Computed values

Ta₂Pt₉Al in P4/mmm, No. 123, neutral C interstitial (Cᵢ), periodic cell with 24 atoms | HSE06 | density of states within about 0.4 eV of the Fermi level: 0.318 states/eV per atom
CaCu₂GeS₄ in I4̄2m, No. 121, P on the S site (PS), 1/16 substitution | HSE06 | theoretical widest gap near the Fermi level: 1.425 eV | theoretical gap between filled and empty levels: 0.703 eV | net spin moment of the cell: 1 μB | largest spin moment on one atom: 0.226 μB
MnN in I4/mmm, No. 139, B on the N site (BN), 1/16 substitution | r2SCAN | substitution energy: 2.11 eV
SnZnO₂ in P1̄, No. 2, (001) slab, film thickness 22.2 Å | LDA (remark: doubtful: it includes the strain energy of another functional's geometry) | surface energy: 0.44 J/m2
Ga₅P₃As₂ in Imm2, No. 44 | HSE06 | volume: 21.4 Å³/atom
Sn₃S₄Se₂ in C2/m, No. 12, isolated sheet, 2 ML | r2SCAN+D3(BJ) (remark: doubtful) | electron effective mass: 0.35 m_e
InGa₃P₂Sb₂ in P4̄m2, No. 115, neutral vacancy on the P sublattice (VP), 32-atom host supercell, chemical potentials taken from the elemental phases | PET-OMat-S (machine-learned potential) (remark: doubtful) | formation energy: 2.35 eV
Hf₂TiS₂Se₄ in P3̄m1, No. 164 | rVV10 (remark: doubtful: the average over energy may be far from the value at the Fermi level itself, and can even change the other way) | density of states within about 0.4 eV of the Fermi level: 0.305 states/eV per atom